| compound | symmetry | case | functional | result |
|---|---|---|---|---|
| cubic InNiGe | F-43m | neutral antisite Ni on the Ge sublattice (Ni(Ge)), 24-site supercell | DFT (LDA) | density of states within about 0.4 eV of the Fermi level 0.511 states/eV per atom |
| tetragonal LaRh4In6 | I-42m | (001) face, film 14.9 angstroms in thickness | hybrid DFT (HSE06) | theoretical band gap 0.00 eV |
| orthorhombic Mo2Rh4CoNi | Ima2 | - | MACE-MPA-0 (machine-learned potential) | bulk modulus 277 GPa |
| monoclinic TiSiNbGe3 | C2 | (100) face, film 4.3 angstroms in thickness | rev-vdW-DF2 | work function 4.46 eV |